With r2SCAN, we obtain for Hf2RhGa3 (space group Cm, no. 8) a PDOS(EF) of hafnium 5d orbitals per eV per atom of Hf of 0.76, a PDOS(EF) of rhodium 4d orbitals per eV per atom of Rh of 0.52, a PDOS(EF) of gallium 4s orbitals per eV per atom of Ga of 0.020 and a PDOS(EF) of gallium 4p orbitals per eV per atom of Ga of 0.18.
With r2SCAN+rVV10, we obtain for SrSnS2 (space group P4/mmm, no. 123) an average atomic basin volume of strontium from Bader analysis of 18.2 Å³, an average atomic basin volume of tin from Bader analysis of 23.6 Å³ and an average atomic basin volume of sulfur from Bader analysis of 30.6 Å³.
With r2SCAN, we obtain for gadolinium zirconate (Gd2Zr2O7) (space group Fd-3m, no. 227) a Zr NQCC (absolute value) of 66.2 MHz and a highest nuclear quadrupole resonance frequency of zirconium of 19.9 MHz.
With r2SCAN+rVV10, we obtain for C14H10O4Sn (space group P-1, no. 2) a Sn 5s electron count per atom (filled states) of 1.7, an occupied Sn 5s band center relative to the valence band maximum of -3.70 eV, a Sn 5p electron count per atom (filled states) of 1.2, an occupied Sn 5p band center relative to the valence band maximum of -3.02 eV, a H 1s electron count per atom (filled states) of 0.7 and an occupied H 1s band center relative to the valence band maximum of -5.82 eV.